Calculated properties

[PBE] K3TeF (Pm-3m), -2.4% biaxial strain in the (001) plane: orientationally averaged effective hole mass (harmonic average) = 0.645 mₑ
[PBEsol] tetragonal TlLiNiF4 (I4mm, no. 107) (remark: doubtful): orientationally averaged effective hole mass (harmonic average) = 5.774 mₑ
[PBEsol] trigonal CaZn2P2 (P-3m1, no. 164), +2% (0001) biaxial strain: orientationally averaged effective hole mass (harmonic average) = 0.247 mₑ, strain-induced change in total energy = 7.620 meV per atom, avg. in-plane stress (+ = tension) = 3.312 GPa
[LDA] cubic strontium stannate, +2% strain applied along the [111] axis (remark: doubtful): orientationally averaged effective hole mass (harmonic average) = 1.013 mₑ
[LDA] Na3AlP2 (C2/c) (remark: doubtful): orientationally averaged effective hole mass (harmonic average) = 1.365 mₑ
[PBEsol] trigonal SrZn2N2 (P-3m1, no. 164): orientationally averaged effective hole mass (harmonic average) = 0.192 mₑ
[r2SCAN] rhombohedral NaCrSe2 (R-3m, no. 166), +1.5% strain applied along the [1-100] axis: orientationally averaged effective hole mass (harmonic average) = 0.668 mₑ, highest spin moment of any atom = 3.148 Bohr magnetons [lab value: unstrained NaCrSe2 (R-3m): ordered moment = 2.3 μB (for Cr, neutron diffraction)]
[PBEsol] trigonal In2AlGaN4 (P3m1, no. 156), -1.6% strain applied along the [11-20] axis: orientationally averaged effective hole mass (harmonic average) = 0.257 mₑ, strain-induced change in total energy = 2.231 meV per atom, uniaxial stress σ (positive in tension) = -3.316 GPa